Calculated properties

* BaLa2Ti3O10 (space group Cmcm): r2SCAN static dielectric constant 76.7
* Ba3In2WO9 (space group P-3m1, no. 164): r2SCAN static dielectric constant 31.6
* Li5Ta5W3O24 (space group R3, no. 146): r2SCAN static dielectric constant 35.7
* CsSrCl3 (space group Pnma, no. 62): r2SCAN+rVV10 static dielectric constant 7.0
* LiSrBi (space group Pnma, no. 62): r2SCAN+rVV10 static dielectric constant 17.7
* rhombohedral double perovskite Pb2ScTaO6: r2SCAN static dielectric constant 99.6; vs expt.: PbSc0.5Ta0.5O3 (alloy): static permittivity 2000 (ceramic, 313 K, at 1 kHz, under 4 V/um bias)
* LiV2ReO9 (space group P2, no. 3): r2SCAN static dielectric constant 8.2
* RbSr3SbO6 (space group R-3c): r2SCAN static dielectric constant 16.8
* CsLi2BaCl5 (space group P4/mmm, no. 123): r2SCAN+rVV10 static dielectric constant 8.0
* SnOsS (space group Pmn21, no. 31): PBEsol static dielectric constant 31.7
* NaBiSn2Te4 (space group C2/m, no. 12): r2SCAN static dielectric constant 239.5
* Rb2ZrAs2 (space group Ibam, no. 72): r2SCAN+rVV10 static dielectric constant 12.1